- Ho3TaN4 (holmium tantalum nitride) (Pm-3m, #221): r2SCAN formation energy -1.71 eV per atom